Calculated properties

Calculations on MgZn2O3 (Cm) (Cm order with 39% unlike pairs) with rigid-ion Morse (force field) yield an E_rel (reference: Cm ordering, 44% unlike pairs) of 0.298 meV/atom.